First-principles data

DFT (r2SCAN) predicts that intermetallic Mg2TiRu2 (I4/mmm, No. 139) (remark: the magnetic order is undecided) has a net magnetic moment μ of 0.08 Bohr magnetons per atom. DFT (r2SCAN) predicts that K5Mo4SbO16 (C2/c, No. 15) has a net magnetic moment μ of 0.00 Bohr magnetons per atom. DFT (r2SCAN) gives intermetallic Y23Ir20 (P-1, No. 2) a net magnetic moment μ of 0.00 Bohr magnetons per atom. DFT (r2SCAN) gives Hf2RuSb2 (P-4m2) a net magnetic moment μ of 0.00 Bohr magnetons per atom. DFT (r2SCAN) gives Ba3PbBi4O12 (barium lead bismuth oxide) (P1, No. 1) a net magnetic moment μ of 0.00 Bohr magnetons per atom. DFT (r2SCAN) gives intermetallic MgPtZn2 (I4/mmm, No. 139) a net magnetic moment μ of 0.00 Bohr magnetons per atom. DFT (r2SCAN) gives Sc2ZrC (scandium zirconium carbide) (R-3m, No. 166) a net magnetic moment μ of 0.00 Bohr magnetons per atom. DFT (r2SCAN) predicts that intermetallic Pt3CuAu5 (P31m, No. 157) has a net magnetic moment μ of 0.00 Bohr magnetons per atom. DFT (r2SCAN) predicts that Sc2Hf7N10 (scandium hafnium nitride) (C2/m, No. 12) has a net magnetic moment μ of 0.00 Bohr magnetons per atom. hybrid DFT (HSE06) gives Ra2Ba2O(O2)3 (P4/mmm, No. 123) a net magnetic moment μ of 0.00 Bohr magnetons per atom. DFT (r2SCAN) predicts that CaHf8O17 (calcium hafnium oxide) (R3, No. 146) has a net magnetic moment μ of 0.00 Bohr magnetons per atom. DFT (r2SCAN) gives Sc9Co4Ga2Ge (scandium cobalt gallium germanide) (P4/mmm, No. 123) (remark: the magnetic order is undecided) a net magnetic moment μ of 0.29 Bohr magnetons per atom. DFT (r2SCAN) predicts that CrTi2NbN4 (chromium titanium niobium nitride) (Cmmm, No. 65) has a net magnetic moment μ of 0.00 Bohr magnetons per atom. r2SCAN+U gives NiWO4 (nickel tungsten oxide) (P-421m, No. 113) a net magnetic moment μ of 0.00 Bohr magnetons per atom. DFT (r2SCAN) gives Ru2GaAs (ruthenium gallium arsenide) (P21, No. 4) a net magnetic moment μ of 0.00 Bohr magnetons per atom. DFT (PBEsol) predicts that V17S32 (C2/m) (remark: the magnetic order is undecided) has a net magnetic moment μ of 0.03 Bohr magnetons per atom.